Simulation summary

We ran r2SCAN+D3(BJ) on an isolated sheet of rhombohedral CaPS3 (R-3) (thickness 1 layer) and found that its me* is 0.63 mₑ.

When an isolated sheet of triclinic PS3Zn (P-1) (thickness 1 layer) is calculated with HISS, the me* is 0.57 mₑ.

When Sn2La3BiPb2O12 (R3) is calculated with GGA-PBEsol, the me* is 0.97 mₑ.

We ran r²SCAN on Ba2HgAsSb (P21/m) (remark: doubtful) and found that its me* is 0.27 mₑ.

We ran LDA on monoclinic AlLaNbO8Ta (P2) (remark: doubtful) and found that its me* is 4.69 mₑ.

We ran N12 on tetragonal ordered Rb0.8K0.2I (I4/mmm) and found that its me* is 0.35 mₑ.

When BaSr3Po4 (Pm-3m) is calculated with r²SCAN, the me* is 0.35 mₑ.

We ran GGA-PBEsol on K2MnH6 (Fm-3m) and found that its me* is 2.77 mₑ.

We ran r²SCAN on monoclinic Pb2Se3Tl2 (C2/m) and found that its me* is 0.19 mₑ.

We ran WC on monoclinic Cd3Se4TeZn2 (Cm) and found that its me* is 0.06 mₑ.

We ran r2SCAN+rVV10 on orthorhombic CaMnOS (Cmc2_1) (remark: not the ground state; doubtful) and found that its me* is 1.30 mₑ.

When monoclinic AlAuGeSe4 (C2) is calculated with r2SCAN+D3(BJ), the me* is 0.16 mₑ.

We ran r²SCAN on Ga7N3As4 (R3) and found that its me* is 0.07 mₑ.

When orthorhombic InN2Y (Pmmm) is calculated with GGA-PBEsol, the me* is 0.16 mₑ.

We ran HSE on monoclinic Pb2SeSn2Te3 (C2/m) (remark: doubtful) and found that its me* is 0.13 mₑ.

We ran r²SCAN on monoclinic BiO2S4Sb3 (Cm) and found that its me* is 0.38 mₑ.

When Sr3SnGe2F18 (Immm) is calculated with WC, the me* is 0.97 mₑ.

When BeAg2I4 (I-42m) is calculated with r²SCAN, the me* is 0.26 mₑ.

When monoclinic ordered In0.5Al0.5Cl3 (C2) is calculated with r2SCAN+rVV10, the me* is 0.85 mₑ.

We ran GGA-PBEsol on KTlCl2 (Fm-3m) and found that its me* is 0.46 mₑ.

When orthorhombic BiBrO2Sn (Fmm2) is calculated with r²SCAN, the me* is 0.32 mₑ.

When monoclinic CaPZn (C2/m) is calculated with r²SCAN, the me* is 0.45 mₑ.

We ran r2SCAN+D3(BJ) on AgGaP2S6 (C2) and found that its me* is 0.38 mₑ.

We ran r²SCAN on orthorhombic hafnium(IV) selenide (HfSe2) (Pca2_1) and found that its me* is 0.84 mₑ.